DFT results

compound, space group, system, method, work function [eV], experiment
tetragonal NiAl4, #139, "(110) face, 7.8 Å thick layer", HISS, 4.6, -
tetragonal HfNb4N5, #87, "(100) face, 10.5 Å thick layer", HISS, 3.1, -
tetragonal Y5PtZn4, #123, "(110) face, 5.0 Å thick layer", r2SCAN, 3.3, -
tetragonal LaPd2GaGe, #129, "(100) face, 4.3 Å thick layer", HSE06, 3.8, -
trigonal Mo2C, #162, "(10-10) face, 13.5 Å thick layer", r2SCAN+SOC, 4.4, Mo2C (phase not stated): work function = 4.74 eV
ZrTiCu, -, "(110) thin film, approx. thickness 9 Å, Li instead of the outermost Cu", PBEsol, 3.4, -
NbMo2Se4Te2, -, sheet, WC, 5.2, -
orthorhombic YAgSi, #62, "(001) face, 11.9 Å thick layer", HSE06, 2.8, -
orthorhombic W2B3, #44, "(100) face, 4.5 Å thick layer", N12, 4.7, -
hexagonal Ta3VN4, #187, "(11-20) face, 4.3 Å thick layer", r2SCAN, 4.1, -
rhombohedral Co2Ag2Cu, #160, "(11-20) face, 8.0 Å thick layer", PBEsol, 4.3, -
rhombohedral Ba2MgAu, #160, "(11-20) face, 4.7 Å thick layer", SCAN+rVV10, 2.6, -
tetragonal La3Fe2B2N3, #139, "(100) face, 3.6 Å thick layer", r2SCAN+rVV10, 2.6, -
rhombohedral Hf3NbN4, #166, "(11-20) face, 4.7 Å thick layer", HSE06, 3.5, -
monoclinic BiO2, #15, "(001) face, 6.6 Å thick layer", vdW-DF2, 5.7, -
orthorhombic TiNb2Ge6, #21, "(001) face, 6.8 Å thick layer", HSE06, 4.2, -
Ag2Al, C2/c, "(001) surface, 6.9 Å film", HSE06, 4.6, -
orthorhombic CaAuAl2, #63, "(001) face, 3.5 Å thick layer", HSEsol, 3.8, -
tetragonal V2MoAu, #123, "(110) face, 4.4 Å thick layer", PBEsol, 4.7, -
tetragonal Ru5Pt4, #139, "(110) face, 11.5 Å thick layer", r2SCAN, 5.2, -
Ti4MnBi2, I4/mcm, "(100) surface, 10.4 Å film", r2SCAN, 4.3, -
LaAu3Al3, -, "(100) thin film, approximately 9 Å thick, indexed in the unit cell of the ordered structure", PBEsol, 4.1, -
Y2AuAg3, P4mm, "(110) surface, 5.2 Å film", HSE06, 3.2, -
MgV4S8, F-43m, "(001) surface, 4.9 Å film", HLE16, 7.3, -